Mg2Hg8SeS9 (P1) / DD-RSH-CAM with spin-orbit coupling / calculated band gap: 1.30 eV
CuGePSe (Pca2₁) / hybrid DFT (HSE06) / calculated band gap: 1.03 eV
LiRh2O4 (P2/m) / r²SCANh / calculated band gap: 0.23 eV
SrIn2P2 (P63/mmc) / G0W0 with spin-orbit coupling / calculated band gap: 1.12 eV
lead sesquioxide (R-3) / r²SCANh / calculated band gap: 2.88 eV
NiNbO₃ (P-1) / hybrid DFT (HSE06) / calculated band gap: 1.45 eV
Al₃HS₄ (C2) / hybrid DFT (HSE06) / calculated band gap: 3.25 eV
CsTa₁₃Nb₈Si₁₄N₄₂ (P-6) / DFT (r2SCAN) / calculated band gap: 0.00 eV
Tl₄MoO₅ (P2₁3) / hybrid DFT (HSE06) / calculated band gap: 3.33 eV
Ti₃Co₂Au₂ (I4/mmm), non-spin-polarized / DFT (r2SCAN) / calculated band gap: 0.00 eV
Ge₇Si₂₅ (P1) / hybrid DFT (HSE06) / calculated band gap: 1.08 eV
Ac₂GaN₃ (Pnma) / hybrid DFT (HSE06) / calculated band gap: 1.56 eV
TlTi₈Sn₇F₄₈ (P4/mmm) / hybrid DFT (HSE06) / calculated band gap: 2.13 eV
Bi₂MgO₄ (P4/ncc) / hybrid DFT (HSE06) / calculated band gap: 3.66 eV
zinc orthoperiodate (Pn-3) / an optimally tuned hybrid with spin-orbit coupling / calculated band gap: 3.40 eV
HgZn₆Ge₇F₄₂ (R-3) / hybrid DFT (HSE06) / calculated band gap: 6.12 eV